Calculated properties

gaseous RhCp(CO)(thf), name: carbonyl(cyclopentadienyl)(tetrahydrofuran)rhodium; ωB97M-V//ωB97X-D3(BJ); Rh 4d share of the orbital emptied by vertical ionization: 50 %; C 2p share of the orbital emptied by vertical ionization: 43 %; O 2p share of the orbital emptied by vertical ionization: 4 %; root-mean-square radius of the orbital emptied by vertical ionization: 1.9 Å